a-SiO$_{2}$ (4.1 OH/nm²), band of the rock of CH2 bonded to C and N (mixed with the rock of CH3 bonded to C; one mode per cell) at the reacting site after the step (O)2Hf(NEtMe)2* + H2O → (O)2Hf(NEtMe)(OH)* + HNEtMe (earlier: Hf(NEtMe)4 binds at O-H and loses NEtMe as HNEtMe, then the grafted group loses NEtMe as HNEtMe to another O-H), cell covering 1.5 square nanometres; rev-vdW-DF2 (remark: not checked against measurements; one small patch, and a learned potential made the glass; the product may have lower forms); absolute IR intensity A per cell (E-field perpendicular to the surface) 0.0 km/mol